GaAlBSb3 (Cm) / hybrid DFT (HSE06) / electron band mass 0.22 m_0
KIrTe2 (R-3m) / DFT (r2SCAN) / electron band mass 0.27 m_0
ZnO (P3m1), +3.6% biaxial strain in the (0001) plane, other dimensions held / DFT (r2SCAN) / electron band mass 0.17 m_0; vs measured: unstrained ZnO (hexagonal, P63mc): electron mass = 0.27 m_e (300 K)
Ba4Sr3MgGe4 (Pm) / MGGAC / electron band mass 0.29 m_0
SnSi5C6 (R3), -3% strain applied along the [0001] axis / GFN1-xTB (tight binding) / electron band mass 0.60 m_0
GeF4 (C2/c) / r2SCAN+rVV10 / electron band mass 0.70 m_0
Cd3Be5S4Se4 (P3m1), under 16 GPa pressure / r2SCAN+D4 / electron band mass 0.33 m_0
zinc-blende SiSn, (111) biaxial strain, ε = +0.75% / hybrid DFT (HSE06) / electron band mass 0.14 m_0
BiAt3 (R-3) / vdW-DF2 / electron band mass 0.40 m_0
C34H54S2 (P-1) / DFT-LDA / electron band mass 4.19 m_0
SiGeO4 (I-4) / DFT (PBEsol) / electron band mass 0.55 m_0
C6H5BrN2 (P-1) / r2SCAN+D3(BJ) (remark: doubtful) / electron band mass 6.83 m_0
Mg2RuH6 (Fm-3m) / WC / electron band mass 0.71 m_0
CsMg2Ca2As3 (Pmmm) / DFT (r2SCAN) / electron band mass 0.21 m_0
cubic perovskite TlNiF3 / DFT (PBEsol) / electron band mass 1.42 m_0
PbH3F2NOS (P-1), at 0.5 GPa / r2SCAN+D3(BJ) / electron band mass 0.75 m_0